r2SCAN on HSE06 geometries run on beta-N4Si3, point defect Si_i, charge +3, spin 1/2, about Cs symmetry, nucleus: N with 3 Si at 1.74 to 1.76 Å, 1.74 Å from the atom with the most spin (remark: in a test radical the isotropic part was over 25% off the all-electron value) finished: isotropic ¹⁴N hyperfine coupling a = 13.8 MHz, axial ¹⁴N hyperfine coupling b (A∥ = a + 2b) = 8.23 MHz